crystal; space group; functional; high-frequency dielectric constant ε∞ used in the polaron model
trigonal Ti2SnO6; P-31m, No. 162; perturbation theory for the dielectric response (r2SCAN); 5.64
tetragonal NdTeF; P4/nmm, No. 129; perturbation theory for the dielectric response (r2SCAN); 7.96